4-layer stack of BN in Ab Bc Ca Ab stacking, site letters run upward through the stack, cations lowercase and anions uppercase / optB86b-vdW (remark: not checked against measurements; this method probably binds layers somewhat too strongly) / interlayer adhesion energy per interface: 25.32 meV/Å^2
a 5-layer stack of MoS2 in AbA BcB CbC AcA CbC stacking, sites lettered from the bottom, anions in capitals / optB86b-vdW (remark: not checked against measurements; this method probably binds layers somewhat too strongly) / interlayer adhesion energy per interface: 25.26 meV/Å^2
4-layer stack of MoSi2N4 in AbBcBbA BcCaCcB AbBcBbA BcCaCcB stacking, site letters run upward through the stack, cations lowercase and anions uppercase / rev-vdW-DF2 (remark: not checked against measurements; this method probably binds layers somewhat too strongly) / interlayer adhesion energy per interface: 22.92 meV/Å^2
SnSSe (Se-Sn-S from the bottom) on PtSe₂ bilayer sliding from AbC AbC to AbC BcA stacking, atomic planes listed from the bottom, A/B/C for anions, layers strained to share one in-plane unit cell / DFT (LDA) (remark: not checked against measurements; the LDA lacks long-range dispersion) / interlayer binding energy (in AbC BcA stacking): 15.34 meV/Å²
4-layer GaSe with AbbA BccB CbbC BaaB stacking, site letters run upward through the stack, cations lowercase and anions uppercase / optB86b-vdW (remark: not checked against measurements; sensitive to the choice of valence shells) / interlayer adhesion energy per interface: 18.68 meV/Å^2
PtSSe (Se-Pt-S from the bottom) on HfS₂ bilayer sliding from AbC AcB to AbC BaC stacking, atomic planes listed from the bottom, A/B/C for anions, layers strained to share one in-plane unit cell / r2SCAN+rVV10 (remark: not checked against measurements) / layer–layer binding energy per unit area, AbC AcB stacked: 17.82 meV/Å^2 / sliding energy barrier from AbC AcB stacking: 22.18 meV per unit cell / sliding barrier per area out of AbC AcB stacking: 1.958 meV/Å^2 / sliding energy barrier from AbC BaC stacking: 6.02 meV per unit cell / maximum restoring shear stress for interlayer sliding away from AbC AcB stacking: 396 MPa
a bilayer of SnSSe (S-Sn-Se from the bottom) on ZrS2 sliding from AbC AcB to AbC BaC stacking, sites lettered from the bottom, anions in capitals, strained to a common lattice / optB86b-vdW (remark: not checked against measurements; sensitive to the choice of valence shells) / layer–layer binding energy per unit area, AbC AcB stacked: 20.61 meV/Å^2 / sliding energy barrier from AbC AcB stacking: 19.86 meV per unit cell / sliding barrier per area out of AbC AcB stacking: 1.675 meV/Å^2 / sliding energy barrier from AbC BaC stacking: 9.53 meV per unit cell / maximum restoring shear stress for interlayer sliding away from AbC AcB stacking: 364 MPa
parallel-oriented bilayer of MgI₂ undergoing interlayer sliding from AbC AbC to AbC BcA order, site letters run upward through the stack, cations lowercase and anions uppercase / optB86b-vdW (remark: not checked against measurements; sensitive to the choice of valence shells) / interlayer binding energy, AbC AbC stacking: 15.71 meV/Å^2 / sliding energy barrier from AbC AbC stacking: 16.75 meV per unit cell / area-normalized sliding barrier from AbC AbC stacking: 1.125 meV/Å^2 / sliding energy barrier from AbC BcA stacking: 13.30 meV per unit cell / peak shear stress τ_max, sliding from the AbC AbC stacking: 229 MPa
a parallel bilayer of Bi2SeTe2 sliding from AbCaB CaBcA to AbCaB AbCaB stacking, sites lettered from the bottom, anions in capitals / rev-vdW-DF2 (remark: not checked against measurements; sensitive to the choice of valence shells) / interlayer binding energy (in AbCaB CaBcA stacking): 20.61 meV/Å² / sliding barrier (out of AbCaB CaBcA stacking): 48.24 meV per unit cell / sliding barrier per area (out of AbCaB CaBcA stacking): 3.020 meV/Å² / sliding barrier (out of AbCaB AbCaB stacking): 14.91 meV per unit cell / peak interlayer shear stress (out of AbCaB CaBcA stacking): 577 MPa
bilayer of H-WSTe (Te-W-S from the bottom) on H-WSTe (S-W-Te from the bottom) sliding from AbA BaB to AbA CbC stacking, site letters run upward through the stack, cations lowercase and anions uppercase / DFT (LDA) (remark: not checked against measurements; the LDA lacks long-range dispersion) / interlayer binding energy Eb (AbA BaB stacking): 15.42 meV/Å^2
antiparallel (AP) bilayer with MgCl₂ above ZrS₂ in the sliding transition from initial AbC AcB to final AbC BaC stacking, atomic planes listed from the bottom, A/B/C for anions, layers strained to share one in-plane unit cell / optB86b-vdW (remark: not checked against measurements; this method probably binds layers somewhat too strongly) / layer–layer binding energy per unit area, AbC AcB stacked: 17.99 meV/Å^2 / sliding energy barrier from AbC AcB stacking: 15.11 meV per unit cell / sliding barrier per area out of AbC AcB stacking: 1.314 meV/Å^2 / sliding energy barrier from AbC BaC stacking: 7.10 meV per unit cell
AbA CaC AbA configuration of a WS₂/MoS₂/WS₂ heterostack (bottom → top), atomic planes listed from the bottom, A/B/C for anions, layers strained to share one in-plane unit cell / optB86b-vdW (remark: not checked against measurements; this method probably binds layers somewhat too strongly) / interlayer adhesion energy per interface: 25.07 meV/Å^2
ZrSSe (Se-Zr-S from the bottom) on ZrS₂ bilayer sliding from AbC AcB to AbC BaC stacking, atomic planes listed from the bottom, A/B/C for anions, layers strained to share one in-plane unit cell / rev-vdW-DF2 (remark: not checked against measurements; sensitive to the choice of valence shells) / layer–layer binding energy per unit area, AbC AcB stacked: 18.51 meV/Å^2 / sliding energy barrier from AbC AcB stacking: 14.05 meV per unit cell / sliding barrier per area out of AbC AcB stacking: 1.195 meV/Å^2 / sliding energy barrier from AbC BaC stacking: 10.82 meV per unit cell / maximum restoring shear stress for interlayer sliding away from AbC AcB stacking: 269 MPa
stack of α-In2Se3-type In2S3 (fourfold side down), α-In2Se3-type In2S3 (fourfold side down) and α-In2Se3-type In2S3 (fourfold side up) (bottom to top) in AbBcA BcCaB CbAaC stacking, site letters run upward through the stack, cations lowercase and anions uppercase / optB86b-vdW (remark: not checked against measurements; rough, as the gap is nearly or fully closed; this method probably binds layers somewhat too strongly) / interlayer adhesion energy per interface: 19.86 meV/Å^2
bilayer of GaSe-type Ga2SSe (Se-Ga-Ga-S from the bottom) on HfS2 sliding from AbC AccA to AbC BaaB stacking, atomic planes listed from the bottom, A/B/C for anions, layers strained to share one in-plane unit cell / optB86b-vdW (remark: not checked against measurements; sensitive to the choice of valence shells) / interlayer binding energy (in AbC AccA stacking): 20.56 meV/Å² / sliding barrier out of AbC AccA stacking: 20.06 meV per unit cell / sliding barrier per area out of AbC AccA stacking: 1.740 meV/Å^2 / per-cell sliding energy barrier out of AbC BaaB stacking: 5.51 meV per unit cell / peak sliding shear stress from AbC AccA stacking: 350 MPa
bilayer of GaSe-type GaInS2 (S-In-Ga-S from the bottom) on SnSe2 sliding from AbC AccA to AbC BaaB stacking, atomic planes listed from the bottom, A/B/C for anions, layers strained to share one in-plane unit cell / optB86b-vdW (remark: not checked against measurements; sensitive to the choice of valence shells) / interlayer binding energy (in AbC AccA stacking): 19.47 meV/Å² / sliding barrier out of AbC AccA stacking: 17.39 meV per unit cell / sliding barrier per area out of AbC AccA stacking: 1.410 meV/Å^2 / per-cell sliding energy barrier out of AbC BaaB stacking: 12.21 meV per unit cell / peak sliding shear stress from AbC AccA stacking: 295 MPa
HfSSe (Se-Hf-S from the bottom) on ZrS₂ bilayer sliding from AbC AcB to AbC BaC stacking, atomic planes listed from the bottom, A/B/C for anions, layers strained to share one in-plane unit cell / DFT (LDA) (remark: not checked against measurements; the LDA lacks long-range dispersion) / layer–layer binding energy per unit area, AbC AcB stacked: 11.76 meV/Å^2
a parallel bilayer of GaSe-type AlS on HfS2 sliding from AbC AbbA to AbC BccB stacking, sites lettered from the bottom, anions in capitals, strained to a common lattice / DFT (LDA) (remark: not checked against measurements; the LDA lacks long-range dispersion) / interlayer binding energy (in AbC AbbA stacking): 10.56 meV/Å²
WS₂ 6-layer with stacking sequence AbA/BcB/AbA/CaC/BcB/CaC, site letters run upward through the stack, cations lowercase and anions uppercase / DFT (LDA) (remark: not checked against measurements; the LDA lacks long-range dispersion) / interlayer adhesion energy per interface: 12.09 meV/Å^2
antiparallel bilayer of CdI2-type ZnBr2 on PtSe2 sliding from AbC AcB to AbC BaC stacking, atomic planes listed from the bottom, A/B/C for anions, layers strained to share one in-plane unit cell / DFT (LDA) (remark: not checked against measurements; the LDA lacks long-range dispersion) / layer–layer binding energy per unit area, AbC BaC stacked: 9.21 meV/Å^2
antiparallel bilayer of MoGe2N4 sliding from AbBcBbA BaAcAaB to AbBcBbA CbBaBbC stacking, site letters run upward through the stack, cations lowercase and anions uppercase / optB86b-vdW (remark: not checked against measurements; this method probably binds layers somewhat too strongly) / interlayer binding energy (in AbBcBbA BaAcAaB stacking): 28.06 meV/Å² / sliding barrier (out of AbBcBbA BaAcAaB stacking): 41.38 meV per unit cell / sliding barrier per area (out of AbBcBbA BaAcAaB stacking): 5.284 meV/Å² / sliding barrier (out of AbBcBbA CbBaBbC stacking): 1.63 meV per unit cell
AbbA BccB → AbbA CaaC sliding transition in GaSe-type Ga₂SeTe bilayers with Se faces at the interface (Te-Ga-Ga-Se below, Se-Ga-Ga-Te above), site letters run upward through the stack, cations lowercase and anions uppercase / DFT (LDA) (remark: not checked against measurements; the LDA lacks long-range dispersion) / Eb: 9.65 meV/Å^2
heterostructure of monolayer ZrS₂ on polar monolayer CuBiP₂S₆, √3×√3/1×1 supercell, twist angle 30°, polar layer strained to match, its polarization pointing toward ZrS₂, which is on its Cu side / rev-vdW-DF2 (remark: not checked against measurements; this method probably binds layers somewhat too strongly) / Eb: 18.69 meV/Å^2
heterostructure of monolayer HfS₂ on polar monolayer CuInP₂S₆, √3×√3/1×1 supercell, twist angle 30°, polar layer strained to match, its polarization pointing toward HfS₂, which is on its Cu side / optB86b-vdW (remark: not checked against measurements; this method probably binds layers somewhat too strongly) / Eb: 21.98 meV/Å^2
bilayer of BiTeCl (Te-Bi-Cl from the bottom) on BiTeCl (Cl-Bi-Te from the bottom) sliding from AcB CbA to AcB AcB stacking, site letters run upward through the stack, cations lowercase and anions uppercase / DFT (LDA) (remark: not checked against measurements; the LDA lacks long-range dispersion) / interlayer binding energy (in AcB AcB stacking): 13.77 meV/Å²
bilayer of SnSSe (S-Sn-Se from the bottom) sliding from AbC AcB to AbC BaC stacking, site letters run upward through the stack, cations lowercase and anions uppercase / rev-vdW-DF2 (remark: not checked against measurements; sensitive to the choice of valence shells) / layer–layer binding energy per unit area, AbC BaC stacked: 18.21 meV/Å^2 / sliding energy barrier from AbC BaC stacking: 27.62 meV per unit cell / sliding barrier per area out of AbC BaC stacking: 2.258 meV/Å^2 / sliding energy barrier from AbC AcB stacking: 16.76 meV per unit cell / maximum restoring shear stress for interlayer sliding away from AbC BaC stacking: 502 MPa
antiparallel bilayer of H-WTe2 sliding from AbA BaB to AbA CbC stacking, site letters run upward through the stack, cations lowercase and anions uppercase / r2SCAN+rVV10 (remark: not checked against measurements) / interlayer binding energy Eb (AbA BaB stacking): 22.48 meV/Å^2 / energy barrier for sliding out of AbA BaB stacking: 42.39 meV per unit cell / E_barrier/area for interlayer sliding from AbA BaB: 3.904 meV/Å^2 / sliding barrier height (initial stacking AbA CbC): 2.03 meV per unit cell / ideal interlayer shear strength for sliding from AbA BaB stacking: 705 MPa
monolayer ZrS2 on a polar monolayer of α-In2Se3-type In2Te3, 2×2 on √3×√3 cells, rotated by 30°, the polar layer strained to fit, the polar layer's dipole away from ZrS2, which lies on its sixfold side / optB86b-vdW (remark: not checked against measurements; sensitive to the choice of valence shells) / Eb: 18.28 meV/Å^2 / perpendicular distance between facing atomic planes of neighbouring layers: 3.280 Å
HfSSe (S-Hf-Se from the bottom) on HfS₂ bilayer sliding from AbC AbC to AbC BcA stacking, atomic planes listed from the bottom, A/B/C for anions, layers strained to share one in-plane unit cell / DFT (LDA) (remark: not checked against measurements; the LDA lacks long-range dispersion) / interlayer binding energy, AbC AbC stacking: 12.22 meV/Å^2
heterostructure of monolayer SnS₂ on polar monolayer CuInP₂Se₆, √3×√3/1×1 supercell, twist angle 30°, polar layer strained to match, its polarization pointing toward SnS₂, which is on its Cu side / optB86b-vdW (remark: not checked against measurements; sensitive to the choice of valence shells) / Eb: 21.56 meV/Å^2 / perpendicular distance between facing atomic planes of neighbouring layers: 3.060 Å
monolayer H-MoTe2 on a polar monolayer of CuBiP2S6, √3×√3 on 1×1 cells, rotated by 30°, the polar layer strained to fit, the polar layer's dipole towards H-MoTe2, which lies on its side with the Cu / rev-vdW-DF2 (remark: not checked against measurements; sensitive to the choice of valence shells) / Eb: 20.71 meV/Å^2 / perpendicular distance between facing atomic planes of neighbouring layers: 3.300 Å
bilayer of ZrSSe (S-Zr-Se from the bottom) on GaSe sliding from AbbA BcA to AbbA CaB stacking, atomic planes listed from the bottom, A/B/C for anions, layers strained to share one in-plane unit cell / DFT (LDA) (remark: not checked against measurements; the LDA lacks long-range dispersion) / interlayer binding energy (in AbbA BcA stacking): 10.84 meV/Å²